Computed values

| crystal | space group | functional | mean atomic volume [Å³/atom] |
|---|---|---|---|
| HfAl<sub>8</sub> | I4/mmm, #139 | r2SCAN | 16.6 |
| CoNi2Pd3 | Pmmn | r2SCAN | 13.2 |